DFT results

compound, space group, functional, r2SCAN Reuss-averaged bulk modulus at room temperature [GPa]
Mn6Sn2CN, P4/mmm, "r²SCAN, Reuss's bound at 300 K", 92.9